| Formula | Symmetry | System | observed | Functional | Result |
|---|---|---|---|---|---|
| tetragonal RbSrAs | P4/nmm | element: Rb, at: M | - | r²SCAN, harmonic | lowest optical phonon at Γ (negative if imaginary) by r2SCAN 28 cm⁻¹; highest phonon at Γ without the LO shift by r2SCAN 157 cm⁻¹; lowest phonon among the waves that double the cell (negative if imaginary) by r2SCAN -20 cm⁻¹; most imaginary phonon (negative, or 0 if there is none) by r2SCAN -20 cm⁻¹; top of the phonon spectrum by r2SCAN 180 cm⁻¹; lowest phonon at M (negative if imaginary) by r2SCAN -20 cm⁻¹ |
| hexagonal TaBeB | P-6m2 | - | - | PBEsol with the coupling to phonons | Sommerfeld coefficient γ 0.39 mJ/(mol K²) |
| KNaTe | P63/mmc | - | - | G0W0 with spin-orbit coupling | calculated band gap 3.4 eV |
| rhombohedral K$_{2}$Mg(CO$_{3}$)$_{2}$ | R-3m | - | - | r2SCAN | magnetic moment 0.0 μB per atom |
| rhombohedral Na$_{2}$Zn(CO$_{3}$)$_{2}$ | R-3m | - | - | HSE06 | calculated band gap 4.7 eV |
| rhombohedral Ba$_{2}$BiI | R-3m | - | - | r²SCAN+rVV10 | magnetic moment 0.0 μB per atom |
| L12 HfAl$_{3}$ | Pm-3m | - | - | PBEsol, Reuss's bound at 300 K | Reuss bulk modulus at 300 K by PBEsol 105 GPa |
| K2Zn(CO3)2 | R-3m | - | - | r2SCAN | formation energy -1.7 eV per atom |
| Na2Mg(CO3)2 | R-3 | temperature: 300 | - | Boltzmann equation in PBEsol | mean lattice thermal conductivity at 300 K by the Boltzmann equation in PBEsol 2.70 W/(m K) |
| PtHg | P4/mmm | - | - | r2SCAN | product of λ and the phonons' mean square energy 16.6 meV²; logarithmic mean energy of the phonons that couple in r2SCAN 8.0 meV |
| cubic CsPbI$_{3}$ | - | - | - | r²SCAN+rVV10 | hole mass in the heaviest direction 0.15 mₑ; holes' distance to the next band at their edge 1.09 eV; electrons' least distance to the next band, among the states near their edge 0.00 eV; holes' least distance to the next band, among the states near their edge 0.99 eV |
| orthorhombic AgMg$_{2}$InS$_{4}$ | Pmn2$_{1}$ | - | - | r2SCAN | shear modulus 18 GPa; Young's modulus 48 GPa |
| cubic Au$_{2}$HfAl | Fm-3m | - | - | r2SCAN | magnetic moment 0.0 μB per atom |
| cubic Cs$_{2}$SiF$_{6}$ | Fm-3m | - | formation enthalpy -2801 kJ/mol (298 K) | r2SCAN | formation energy -3.4 eV per atom |
| hexagonal CuZn$_{3}$ | P6$_{3}$/mmc | - | - | r2SCAN | volume 13 Å³ per atom |
| rock-salt ThSb | - | - | - | PBEsol, quasi-harmonic to first order | mean linear thermal expansion from 300 to 1000 K by PBEsol 7.2 10⁻⁶/K; mean linear thermal expansion at 300 K by PBEsol 6.9 10⁻⁶/K; mean Grüneisen parameter at 300 K by PBEsol 1.35; thermal pressure coefficient at 300 K by PBEsol 1.79 MPa/K |